Computed values

| formula | space group | case | method | work function [eV] |
|---|---|---|---|---|
| CaSn2Sb2(021) slab | Cmcm, #63 | - | r2SCAN+rVV10 | 4.48 |
| Na2PdP | Cmcm | (310) surface | r2SCAN+rVV10 | 3.47 |
| orthorhombic MnCoSi(210) slab | Pnma, #62 | - | r2SCAN | 4.73 |
| Y5Ge3(10-12) slab | P63/mcm, #193 | - | r2SCAN | 3.40 |
| Ca3Ni4Si4(103) slab | Immm, #71 | spin-unpolarized | PBEsol | 3.30 |
| MnPt8(411) slab | I4/mmm, #139 | - | r2SCAN | 5.37 |
| Y2W2C3(10-1) slab | C2/m, #12 | - | r2SCAN | 3.37 |
| TaMo4(105) slab | I4/mmm, #139 | - | r2SCAN | 4.53 |
| Ta7W5(041) slab | Cmmm, #65 | - | r2SCAN | 4.48 |
| SmNi2Sb2(201) slab | P4/nmm, #129 | spin-unpolarized | r2SCAN+rVV10 | 4.01 |
| MnNi2In4(113) slab | P4/mmm, #123 | - | r2SCAN | 4.29 |
| YAuIn2(010) slab | Cmcm, #63 | - | r2SCAN | 4.31 |
| L10 FePd(201) slab | - | - | r2SCAN | 4.36 |
| Pd2AgBi(211) slab | Fm-3m, #225 | - | r2SCAN | 4.42 |
| Li2Ta3N5(102) slab | C2/m, #12 | - | r2SCAN | 2.97 |
| Ti3Mn2In(001) slab | P4/mmm, #123 | spin-unpolarized | r2SCAN | 4.00 |
| Ta4MoC4(001) slab | I4/m, #87 | - | r2SCAN | 3.72 |
| Sc6Pd5(123) slab | Immm, #71 | - | r2SCAN | 3.56 |
| Nb2AuAl3(21-30) slab | P63/mmc, #194 | - | r2SCAN+rVV10 | 4.39 |
| Zr4Ta2C5 | C2/m | (10-1) surface | r2SCAN | 3.54 |
| Hf2Ni(101) slab | I4/mcm, #140 | spin-unpolarized | r2SCAN | 3.69 |
| Ta5N6(10-12) slab | P63/mcm, #193 | - | PBEsol | 3.53 |
| YTaN2(110) slab | Pnma, #62 | - | r2SCAN | 3.13 |
| La2Pd2Al(211) slab | Immm, #71 | - | r2SCAN | 3.19 |